Simulation summary

When tetragonal Ru3WTa4 (space group I4/mmm, no. 139) is calculated with HSE06, the mean density of states in a window of roughly ±0.4 eV centred on E_F is 0.599 states/eV per atom. We ran r²SCAN+rVV10 on tetragonal MnCr2V (space group I4/mmm, no. 139) and found that its mean density of states in a window of roughly ±0.4 eV centred on E_F is 0.633 states/eV per atom. We ran PBEsol on Se substituting for Br (site 2 of 2) in Rb2TaF2Br4 (space group C2/m) (1 in 16) and found that its mean density of states in a window of roughly ±0.4 eV centred on E_F is 0.274 states/eV per atom. We ran PBEsol on a neutral Zn-on-Pt antisite (site 2 of 5) in Pt12AgZn3 (space group P4/mmm) (32-atom cell) and found that its mean density of states in a window of roughly ±0.4 eV centred on E_F is 0.748 states/eV per atom. When triclinic Cu2C3S3 (space group P-1, no. 2) is calculated with HSE06, the mean density of states in a window of roughly ±0.4 eV centred on E_F is 0.131 states/eV per atom. We ran r2SCAN on orthorhombic SnNiMg14 (space group Amm2, no. 38) and found that its mean density of states in a window of roughly ±0.4 eV centred on E_F is 0.373 states/eV per atom. We ran LDA on Cu substituting for Al in 211 MAX phase AlTa2C (1 of 8 replaced) and found that its mean density of states in a window of roughly ±0.4 eV centred on E_F is 0.353 states/eV per atom. When a neutral In antisite on the Ag site (site 2 of 5) in tetragonal SnInAg14 (space group P4/mmm, no. 123) (32 atoms per supercell) is calculated with r2SCAN, the mean density of states in a window of roughly ±0.4 eV centred on E_F is 0.288 states/eV per atom.